According to r²SCAN, an O atom (bonded to 4 Zn; 3.38 Å from the defect) at interstitial H (charge -1; as a hydroxyl; nearest metals Zn at 2.4 Å, Ga at 2.5 Å, Zn at 2.6 Å, In at 2.8 Å and In at 3.0 Å) in amorphous InGaZnO_x (In/Ga/Zn molar ratio 5/1/6) (remark: such values missed their lab check; a learned potential made the glass; it may ionize in a larger cell; metals trap two of the electrons, and in HSE06 such forms are almost never as stable as charge +1) has a C_Q (e²qQ/h) of ¹⁷O of -1.76 MHz and a η (EFG) of 0.88.
According to r²SCAN, the (332)[1-10] symmetric tilt grain boundary in β-Sn (remark: not checked against measurements; r2SCAN puts another bulk phase lower) has a W_sep of 0.88 J/m^2.
At the r²SCAN on r²SCAN+rVV10 geometries level, a surface Cu atom (bonded to 9 Cu, and to Ge of the adsorbate; level with the adsorbate-free surface's top heavy atom; one of 3 alike) beside reacted GeCl2 (split into Ge (on Cu) and 2 × Cl (on Cu)) on bare Cu(111) (coverage 1.14 per nm²) (remark: other products may be lower) shows a Cu Bader charge (ground state) of -0.10 e and a Cu Bader charge (core-hole state, incl. hole charge) of 0.39 e.
According to PBE0-D3(BJ), the gas-phase reaction TeH(NiPr2) → TeH(NHiPr) + propene has an imaginary frequency of the transition state (absolute value) of 1325 1/cm, a breaking C-H bond length in the transition state of 1.636 Å, a breaking N-C bond length in the transition state of 1.589 Å and a RTS(N-H) for bond formation of 1.161 Å.
According to r²SCAN, an oxygen–oxygen defect pair (O_C–O_C) in 4H-silicon carbide [P63mc, #186] (4H structure, charge state +2, at the carbon site coordinated by 4 silicon atoms at 1.88 to 1.90 Å) (remark: such values missed their lab check) has an initial-state C 1s BE shift vs. pristine bulk (one atom, 2.5 Å from defect center) of 0.91 eV, an initial-state C 1s BE shift vs. pristine bulk (one atom, 2.6 Å from defect center) of 1.00 eV, an initial-state C 1s BE shift vs. pristine bulk (one atom at 3.0 Å from the defect center, lower-valued of 2 distinct environments there) of 0.86 eV, an initial-state chemical shift of the carbon 1s binding energy, referenced to the perfect lattice, for the atom with the higher value of 2 distinct kinds lying 3.0 Å from the centre of the defect of 1.04 eV, an initial-state C 1s BE shift vs. pristine bulk (one atom, 3.4 Å from defect center) of 0.73 eV and an initial-state C 1s BE shift vs. pristine bulk (one atom at 3.6 Å from the defect center, lower-valued of 2 distinct environments there) of 0.71 eV.
At the transition-state theory on optB88-vdW//r²SCAN+rVV10 level, the reaction O-H* + butanal → O-(butanal·H)* on TiN(111) with a full monolayer of O at the next-layer N lattice sites and 1/3 ML H bonded to O (at a gas pressure of 10 Pa, in a 0.93 nm² simulation cell) (remark: r2SCAN+rVV10 missed its lab check on sticking probabilities; the product can fall back, so it assumes a further step that takes 1 s) shows a log10 of the net turnover frequency in s⁻¹ at 150 °C, neglecting competing reactions of -6.7, a log10 of the net turnover frequency in s⁻¹ at 250 °C, neglecting competing reactions of -8.3, a log10 of the net turnover frequency in s⁻¹ at 350 °C, neglecting competing reactions of -9.3 and a log10 of the net turnover frequency in s⁻¹ at 450 °C, neglecting competing reactions of -10.1.
At the HSE06-D3(BJ)//r²SCAN+rVV10 level, the reaction Ga* + 3 F* + 2 iPrOH(g) → Ga vacancy + GaF(OiPr)2(g) + 2 HF(g) at a top Ga atom (originally bonded to 3 F and 2 O) on fluorinated β-Ga2O3(010) with 11.6 F/nm² (simulation cell with a 1.37 nm² cross-section parallel to the surface) (remark: r2SCAN+rVV10 missed its lab check on which materials etch; the surface is metastable, as it has a lower form) shows an overall energy of reaction per atom etched of 4.71 eV.
According to B2GP-PLYP-D3(BJ)//ωB97X-D3(BJ), gaseous RuHCl (name: chlorohydridoruthenium) (remark: not checked against measurements; a ground state's spin is unsure) has a vertical ionisation energy (VIE) of 9.78 eV, a first adiabatic ionization energy of 8.43 eV, an E(neutral) − E(anion) with both at the neutral equilibrium geometry of 2.19 eV and an EA (adiabatic) of 2.29 eV.
At the LDA level, antipolar orthorhombic (Pbca) Hf0.5Zr0.5O2 with Al on 6.25% of the cation sites and compensating vacancies on 1.56% of the O sites (clamped to the polar phase's (001) plane at -3% biaxial strain, in its own lowest orientation, one quasi-random Hf15Zr15Al2O63 cell) (remark: not checked against measurements) shows a ΔE vs. polar Pca21 film of -70.8 meV per formula unit.
At the RPBE//rev-vdW-DF2 level, Al(CH3)3Br* dissociation to Al(CH3)2Br* + CH3* on Al3Ta(110)-Al shows an energy barrier for the surface reaction from the adsorbed initial state of 0.35 eV.
At the r²SCAN+rVV10 level, the band of the symmetric C-H stretch of CH3 bonded to Si (3 modes per cell) at the reacting site after the step Si-H* + SiMe3Cl → Si-SiMe3* + HCl on H/Si(100)-(2×1) at 1 ML coverage (one H on each dimerized Si) (cell covering 1.2 square nanometres) (remark: not checked against measurements; this method's intensities are noisy on Si and Ge, and weak ones by twofold or more; the product may have lower forms) shows an infrared intensity per cell for polarization perpendicular to the surface of 8.9 km/mol.
At the DD-PBE0 on HSE06 geometries level, Cu on Hf's site in monoclinic HfO2 [P21/c] (charge -2, spin 1/2, about C1 symmetry, nucleus: Cu with 4 O at 1.91 to 2.11 Å, part of the defect and with the most spin) (remark: transition-metal guests' couplings missed their lab check; much of the isotropic part may be the PAW potential's error; the orbital term is left out, and may be large) shows a ⁶³Cu isotropic hyperfine constant of -306 MHz.
At the LAK on r²SCAN geometries level, an O atom (bonded to 3 In and 1 Zn; 3.00 Å from the defect) at an O vacancy (charge 0; the missing O was bonded to 3 In and 1 Zn; nearest metals In at 1.8 Å, Zn at 1.8 Å, In at 2.2 Å, In at 2.9 Å and Zn at 3.7 Å) in amorphous InGaZnO_x (In/Ga/Zn molar ratio 1/1/2) (remark: such values missed their lab check; a learned potential made the glass) shows a C_Q (e²qQ/h) of ¹⁷O of -1.53 MHz.
According to HSE06, an extra hydrogen atom in an interstitial position near the boundary between HfO2/SiO2 and the (001) face of Si0.5Ge0.5 strained to match silicon (6.7 Å into the Si0.5Ge0.5 from interface 1, the upper (001) face of Si0.5Ge0.5 against SiO2, bonded to 1 Ge + 1 Si at charge +1, bonded to 1 Si at charge -1, Fermi level at the VBM of Si0.5Ge0.5, against H2 molecules) (remark: one site in one model; not checked against measurements) has a formation energy of the 0 charge state of 1.78 eV and a formation energy of the -1 charge state of 1.76 eV.
According to r²SCAN, O at the Cu(111)/β-Si3N4(0001) coincidence interface (substituting on the most open Cu site, one solute atom per 0.50 nm², matched at 9:1 surface cells, rotated by 0°, Si3N4 strained by -0.3% and -0.3%) (remark: not checked against measurements; an idealized interface, with no sites tried inside the Si3N4) has an E_seg relative to an interstitial site in bulk Cu (negative if bound) of -0.48 eV.
At the optB88-vdW//rev-vdW-DF2 level, the Ir(211) surface reaction CF3COCHCOCF3(ad) → CF3C(O)CC(CF3)O(ad) + H(ad) (hfac: hexafluoroacetylacetonate) (remark: not checked against measurements) shows a reaction energy at infinite separation of the adsorbed species of -0.25 eV.
At the harmonic transition-state theory on RPBE//rev-vdW-DF2 level, loss of one H atom from adsorbed CH3C(CH2)NH2 to the surface, forming CH2C(CH2)NH2* and H*, on Si-terminated NiSi2(111) shows a log10 kf(200 °C) in s⁻¹ of 7.0, a log10 kf(300 °C) in s⁻¹ of 7.9, a log10 kf(400 °C) in s⁻¹ of 8.6, a common logarithm of the rate constant of the back reaction in s⁻¹ per site, at 300 °C and unit coverages of 7.5 and a log10 of the probability of reaction per surface impingement from the gas at 300 °C of -6.7.
According to PBEsol (partly with r²SCAN force constants) + T-matrix and Boltzmann transport, niobium replacing zinc in indium gallium zinc oxide [R3m, #160] (ordered cell, q = +3, no phonon-electron scattering, n_def = 1e20 cm⁻³, isotropic average) (remark: the same calculation in r2SCAN missed its lab check on dopants that give free carriers; the real, disordered material conducts heat much less well) has a phonon thermal conductivity at 300 K with the defect's mass mismatch but unchanged force constants of 22.4 W/mK.
At the transition-state theory with Eckart tunneling on ωB97M-V//ωB97X-D3(BJ) level, gas-phase protolytic ligand exchange between NbF5 and (CH3)3CNH2 forming Nb((CH3)3CNH)F4 and HF (remark: this method missed its lab check on rates; the pair may be trapped as a complex) shows a log10(k∞/cm³ molecule⁻¹ s⁻¹) at 100 °C of -19.7, a log10(k∞/cm³ molecule⁻¹ s⁻¹) at 200 °C of -18.5, a log10(k∞/cm³ molecule⁻¹ s⁻¹) at 300 °C of -17.7 and a log10(k∞/cm³ molecule⁻¹ s⁻¹) at 400 °C of -17.1.
At the transition-state theory on optB88-vdW//r²SCAN+rVV10 level, the reaction O-H* + SiH3(NSi2H6) → O-SiH2(NSi2H6)* + H2 on amorphous SiO2 surface with an OH density of 4.1 nm⁻² (at a gas pressure of 10 Pa, in a 1.45 nm² simulation cell) (remark: r2SCAN+rVV10 missed its lab check on sticking probabilities; one patch of a glass that a learned potential made; the slab has a lower form; with estimated vibrations) shows a log10 of the net turnover frequency in s⁻¹ at 150 °C, neglecting competing reactions of -10.1, a log10 of the net turnover frequency in s⁻¹ at 250 °C, neglecting competing reactions of -8.6, a log10 of the net turnover frequency in s⁻¹ at 350 °C, neglecting competing reactions of -7.5 and a log10 of the net turnover frequency in s⁻¹ at 450 °C, neglecting competing reactions of -6.8.
According to PBEsol on r²SCAN geometries, an added Cu atom in a-GeSe (cell average, taking the minimum-energy configuration from each cell) (remark: not checked against measurements; a learned potential made the glass) has a (+1/−1) level relative to the valence band maximum of 0.42 eV.
According to r²SCAN, an In atom (bonded to 6 O; 2.82 Å from the defect) at an O vacancy holding two H (charge +2; as one H on metal and a hydroxyl; the missing O was bonded to 4 In; nearest metals In at 2.1 Å, In at 2.2 Å, In at 2.7 Å, In at 3.1 Å and In at 3.5 Å) in a-In-Zn-O (cation ratio In:Zn = 2:1) (remark: such values missed their lab check, which had only other elements; a learned potential made the glass) has a ¹¹⁵In NQCC (C_Q) of -152 MHz and a η (EFG) of 0.78.
At the PBE0-D4//rev-vdW-DF2 level, gaseous ZnC10H23NO in the saturated vapor over solid Zn2(C8H18NO)2(Et)2 (C8H18NO has SMILES CC(CN(C)C)C(C)(C)[O-]) (molecular crystal, space group P21/c, Z = 2 in the primitive cell) (remark: the same calculation in rev-vdW-DF2 missed its lab check on differences between like compounds; melting and decomposition are ignored; this method overstates metal-organics' vapor pressures, on average over tenfold) shows a mole fraction at the temperature giving a vapor pressure of 1 Torr of 2.8e-06.
At the CCSD(T)//ωB97X-D3(BJ) level, the gas-phase ion-pair formation e⁻ + IrMeCl → IrMe⁺ + Cl⁻ + e⁻ (remark: not checked against measurements; a ground state's spin is unsure) shows a reaction threshold energy from thermochemistry at 0 K of 8.08 eV.